First-principles data

optPBE-vdW gives Al₄N₂PAs (Cm) a formation energy of -0.70 eV per atom.
r²SCAN+rVV10 gives Ta₂VMnCo₂ (C2/m) (remark: doubtful) a formation energy of -0.19 eV per atom.
vdW-DF3-opt2 predicts that Mg2Ge (P4/nmm) has a formation energy of -0.22 eV per atom. Experiment gives Mg2Ge (Fm-3m) a formation enthalpy of -115 kJ/mol.
PET-MAD-S 1.6 (machine-learned potential) predicts that ordered Zn₀.₇₅Hg₀.₂₅Se (Amm2) has a formation energy of -0.64 eV per atom.
optB86b-vdW predicts that WRh (Pmma) has a formation energy of -0.17 eV per atom.
PET-MAD-S 1.6 (machine-learned potential) gives Rb₂AcYTe₃S (Pm) a formation energy of -1.77 eV per atom.
DFT-LDA predicts that La₂Cu₂Sn (Cmmm) has a formation energy of -0.42 eV per atom.
PET-OMAD-S (machine-learned potential) predicts that Al₄BP₅ (R3m) has a formation energy of -0.38 eV per atom.
HSE06 hybrid DFT predicts that Ir2Si (P-62m) (remark: doubtful: it includes the strain energy of another functional's geometry) has a formation energy of -0.44 eV per atom.
HSE06 hybrid DFT gives Cd2Zn3S3Te2 (Cm) a formation energy of -0.73 eV per atom.
r²SCAN+SOC gives BaIn2Ga2 (I4/mmm) a formation energy of -0.51 eV per atom.
RPA@r²SCAN predicts that VW₃ (P4/mmm) has a formation energy of -0.08 eV per atom.
DFT-LDA gives ordered Cd₀.₄Zn₀.₆Te (R3m) (remark: doubtful: it includes the strain energy of another functional's geometry) a formation energy of -0.34 eV per atom.
TM gives ZrNb₂N (P4/nmm) a formation energy of -0.90 eV per atom.
HSE06 hybrid DFT predicts that In₄PbS₃ (I4/mmm) has a formation energy of -0.29 eV per atom.
r²SCAN+D3(BJ) gives CaGeIn₄Se₈ (R3m) (remark: doubtful: it includes the strain energy of another functional's geometry) a formation energy of -0.77 eV per atom.
HSE06 hybrid DFT predicts that Cu₃VSSe₃ (R3m) has a formation energy of -0.64 eV per atom.
vdW-DF3-opt2 predicts that ZrSeS4 (P2/m) (remark: doubtful: it includes the strain energy of another functional's geometry) has a formation energy of -0.76 eV per atom.
r²SCAN+D3(BJ)+SOC predicts that Cd₂HgZn₂S₅ (R3m) has a formation energy of -0.77 eV per atom.
DFT-LDA predicts that WRh₂Al (I4/mmm) (remark: doubtful: it includes the strain energy of another functional's geometry) has a formation energy of -0.41 eV per atom.
PET-OMAD-S (machine-learned potential) gives AgAlSiSe₄ (I4̄) a formation energy of -0.51 eV per atom.
r2SCAN meta-GGA predicts that K₂MgZnAu₂Se₄ (C222) has a formation energy of -0.95 eV per atom.
DFT-LDA gives CuSnAsTe (R3m) a formation energy of -0.07 eV per atom.
HSE06 hybrid DFT predicts that Zr2VMo3N6 (P312) has a formation energy of -0.82 eV per atom.